DFT results

1. La₃Ir₂In₃ in C2/m, No. 12: r²SCAN imaginary part of the interband dielectric function at 3 eV 13, imaginary part of the interband dielectric function at 5 eV 8.2
2. Sr2Au3Sn4Bi in P-4m2: r²SCAN imaginary part of the interband dielectric function at 3 eV 14, imaginary part of the interband dielectric function at 5 eV 5.3
3. AgZnAl₂ in P2/m, No. 10: r²SCAN imaginary part of the interband dielectric function at 0.5 eV 72, imaginary part of the interband dielectric function at 0.75 eV 65, imaginary part of the interband dielectric function at 1 eV 44, imaginary part of the interband dielectric function at 1.25 eV 34, imaginary part of the interband dielectric function at 1.5 eV 28, imaginary part of the interband dielectric function at 2 eV 20
4. MgNiIn in Fddd, No. 70: r²SCAN imaginary part of the interband dielectric function at 3 eV 20, imaginary part of the interband dielectric function at 5 eV 5.0
5. Sc₃Ag₄Ge₄ in Immm, No. 71: r²SCAN imaginary part of the interband dielectric function at 3 eV 17, imaginary part of the interband dielectric function at 5 eV 7.7
6. Sc₆RhAl₅ in Cmmm, No. 65: r²SCAN imaginary part of the interband dielectric function at 3 eV 14, imaginary part of the interband dielectric function at 5 eV 7.3
7. MnNiRhZn in F4̄3m, No. 216: r²SCAN imaginary part of the interband dielectric function at 3 eV 13, imaginary part of the interband dielectric function at 5 eV 7.3
8. Hf₄In₅Ga₂ in P2/m, No. 10: r²SCAN imaginary part of the interband dielectric function at 3 eV 20, imaginary part of the interband dielectric function at 5 eV 11